Simulation summary

At the r2SCAN with spin-orbit coupling level, MoNbTe4 (#6) shows an average band spin splitting at the Fermi energy calculated with r2SCAN of 100 meV. According to r2SCAN with spin-orbit coupling, Hf2SbTe (#187) has an average band spin splitting at the Fermi energy calculated with r2SCAN of 96 meV. According to r2SCAN with spin-orbit coupling, IrLi3Si (#160) has an average band spin splitting at the Fermi energy calculated with r2SCAN of 235 meV. According to r2SCAN with spin-orbit coupling, Ta2NbMoAs4 (Pmm2) has an average band spin splitting at the Fermi energy calculated with r2SCAN of 70 meV. According to r2SCAN with spin-orbit coupling, Hf5SbTe4 (#38) has an average band spin splitting at the Fermi energy calculated with r2SCAN of 91 meV. At the r2SCAN with spin-orbit coupling level, InPbBi (P-6m2) shows an average band spin splitting at the Fermi energy calculated with r2SCAN of 186 meV. According to r2SCAN with spin-orbit coupling, PtHf2Si (#38) has an average band spin splitting at the Fermi energy calculated with r2SCAN of 130 meV. At the r2SCAN with spin-orbit coupling level, AlWGe (#153) shows an average band spin splitting at the Fermi energy calculated with r2SCAN of 101 meV. According to r2SCAN with spin-orbit coupling, Hf2Ni3Bi3 (Imm2) has an average band spin splitting at the Fermi energy calculated with r2SCAN of 125 meV. According to r2SCAN with spin-orbit coupling, BiHgSr (#186) has an average band spin splitting at the Fermi energy calculated with r2SCAN of 144 meV. At the r2SCAN with spin-orbit coupling level, La2NiOsSi6 (P4mm) shows an average band spin splitting at the Fermi energy calculated with r2SCAN of 59 meV. At the r2SCAN with spin-orbit coupling level, Ta2InS4 (#44) shows an average band spin splitting at the Fermi energy calculated with r2SCAN of 144 meV. At the r2SCAN with spin-orbit coupling level, PtNaGe3 (#107) shows an average band spin splitting at the Fermi energy calculated with r2SCAN of 149 meV. At the r2SCAN with spin-orbit coupling level, Au3Tl2Bi (P3m1) shows an average band spin splitting at the Fermi energy calculated with r2SCAN of 164 meV. At the r2SCAN with spin-orbit coupling level, PdBiTe (#198) shows an average band spin splitting at the Fermi energy calculated with r2SCAN of 70 meV. At the r2SCAN with spin-orbit coupling level, NiSbSe (#198) shows an average band spin splitting at the Fermi energy calculated with r2SCAN of 15 meV. According to r2SCAN with spin-orbit coupling, Sn3Pt3Nb2 (#44) has an average band spin splitting at the Fermi energy calculated with r2SCAN of 66 meV. According to r2SCAN with spin-orbit coupling, WTaS4 (#25) has an average band spin splitting at the Fermi energy calculated with r2SCAN of 188 meV. According to r2SCAN with spin-orbit coupling, Hf2Ni2Bi3 (R3m) has an average band spin splitting at the Fermi energy calculated with r2SCAN of 119 meV. At the r2SCAN with spin-orbit coupling level, BiPb2Au3 (#156) shows an average band spin splitting at the Fermi energy calculated with r2SCAN of 165 meV. At the r2SCAN with spin-orbit coupling level, YRh6As4 (P-6m2) shows an average band spin splitting at the Fermi energy calculated with r2SCAN of 26 meV. According to r2SCAN with spin-orbit coupling, BiHg3Sr (#1) has an average band spin splitting at the Fermi energy calculated with r2SCAN of 125 meV. At the r2SCAN with spin-orbit coupling level, BiRh6As4 (#187) shows an average band spin splitting at the Fermi energy calculated with r2SCAN of 55 meV. According to r2SCAN with spin-orbit coupling, Ta3In2S6 (#38) has an average band spin splitting at the Fermi energy calculated with r2SCAN of 123 meV.